DFT results

compound	space group	functional	shear elastic modulus [GPa]	modulus of elasticity [GPa]
Mg4Ag3Tl	P4/mmm	r2SCAN	19	52